{"formula": "orthorhombic SnHgSTe", "sg": "Pmm2, No. 25", "xc": "PET-OMAD-S (machine-learned potential)", "GH [GPa]": 17.47, "E_Hill [GPa]": 44.36, "Voigt-Reuss-Hill Poisson ratio ν_VRH": 0.270, "polycrystalline longitudinal elastic wave velocity vl [km s⁻¹]": 2.745, "aggregate shear-wave velocity VS [km s⁻¹]": 1.542, "Debye temperature from elastic wave velocities [K]": 170.1}
{"formula": "double perovskite Ba2LuNbO6", "xc": "GGA-PBE", "GH [GPa]": 87.62, "E_Hill [GPa]": 218.0, "elastic constant C11 [GPa]": 277.5, "elastic constant C12 [GPa]": 74.36, "elastic constant C44 [GPa]": 79.37}
{"formula": "orthorhombic Ba2TiRuO6", "sg": "Amm2, No. 38", "xc": "MACE-MPA-0 (machine-learned potential)", "GH [GPa]": 63.08, "E_Hill [GPa]": 163.6, "Voigt-Reuss-Hill Poisson ratio ν_VRH": 0.296, "polycrystalline longitudinal elastic wave velocity vl [km s⁻¹]": 5.821, "aggregate shear-wave velocity VS [km s⁻¹]": 3.131, "Debye temperature from elastic wave velocities [K]": 438.1}
{"formula": "tetragonal IrO2", "sg": "P42/mnm, No. 136", "xc": "MACE-MPA-0 (machine-learned potential)", "GH [GPa]": 81.32, "E_Hill [GPa]": 220.6, "elastic constant C11 [GPa]": 288.2, "elastic constant C12 [GPa]": 250.5, "elastic constant C13 [GPa]": 192.9, "elastic constant C33 [GPa]": 480.1}
{"formula": "tetragonal MnFe2Pd9", "sg": "P4/mmm, No. 123", "xc": "MACE-MPA-0 (machine-learned potential)", "GH [GPa]": 71.29, "E_Hill [GPa]": 186.2, "elastic constant C11 [GPa]": 218.7, "elastic constant C12 [GPa]": 130.6, "elastic constant C13 [GPa]": 131.2, "elastic constant C33 [GPa]": 214.8}
{"formula": "monoclinic BiSbSe3", "sg": "P21/m, No. 11", "xc": "PET-OMAD-S+D3(BJ) (machine-learned potential)", "GH [GPa]": 25.07, "E_Hill [GPa]": 64.26, "Voigt-Reuss-Hill Poisson ratio ν_VRH": 0.282}
{"formula": "monoclinic ordered Sn0.5GeSi1.5N4", "sg": "Pm, No. 6", "xc": "PET-OMAD-S (machine-learned potential)", "GH [GPa]": 75.40, "E_Hill [GPa]": 194.0, "Voigt-Reuss-Hill Poisson ratio ν_VRH": 0.286, "Vickers hardness (empirical model) [GPa]": 11.39, "polycrystalline longitudinal elastic wave velocity vl [km s⁻¹]": 7.426, "aggregate shear-wave velocity VS [km s⁻¹]": 4.064}
{"formula": "trigonal Ge2Si", "sg": "P3m1, No. 156", "xc": "GFN1-xTB (tight binding)", "GH [GPa]": 36.53, "E_Hill [GPa]": 94.09, "elastic constant C11 [GPa]": 127.5, "elastic constant C12 [GPa]": 51.78, "elastic constant C13 [GPa]": 42.98}